r2SCAN meta-GGA run on cubic Mg3W2Al18 (Fd-3m), (110) slab, outermost layer half a layer of Al, subsurface half a layer of MgW, 2 Al, 2 Al, half a layer of Al and Mg2WAl4 finished: surface energy = 1.34 J/m2